Simulation summary

| compound | symmetry | case | theory | remark | result |
|---|---|---|---|---|---|
| ordered Bi2Se0.5S0.5 | P-3m1 | substitutional tellurium on the selenium site (TeSe), 1 in 6 | optB88-vdW | - | electronic density of states near the Fermi level (within about 0.4 eV) 0.497 states/eV per atom |
| Ga4In2Te3Se3 | Cm | - | MACE-MPA-0+D3(BJ) (machine-learned potential) | without LO-TO splitting | highest-frequency Γ mode without LO–TO splitting 248 1/cm |
| Sn5AlMn6Zr | P-6m2 | - | BEEF-vdW | - | electronic density of states near the Fermi level (within about 0.4 eV) 0.594 states/eV per atom; spin polarization P close to the Fermi level 2.07 %; largest atomic spin magnetic moment 2.228 μB |
| Sn2Ge5Si | Pm | As substituting for Sn (next to 2 Ge and 2 Si), 25% As | AM05 | - | electronic density of states near the Fermi level (within about 0.4 eV) 0.218 states/eV per atom |
| Sr4N2BrI | R-3m | neutral strontium vacancy (VSr) (site 1 of 2), 32-atom cell | r2SCAN+D4 | - | computed widest band gap in the vicinity of the Fermi level 1.665 eV; computed gap between the highest occupied and lowest unoccupied levels 0.054 eV |
| yttrium disulfide (YS2) | C2/m | (010) face, 4.3 Å film | DFT-LDA | - | CBM depth below vacuum 3.7 eV |
| Nb2TaC2 | R-3m | - | PET-OMat-S (machine-learned potential) | - | elastic stiffness coefficient c44 101.5 GPa; Voigt-Reuss-Hill Poisson ratio ν_VRH 0.290; longitudinal wave speed c_L in a polycrystal 6.355 km s⁻¹; isotropic aggregate V_S 3.458 km s⁻¹; Debye temperature from elastic wave velocities 487.7 K |
| Pd2Au3Cu | C2/m | Cd substituting for Pd (site 1 of 3), 1 in 12 | HSE | - | ΔE_sub -0.8 eV |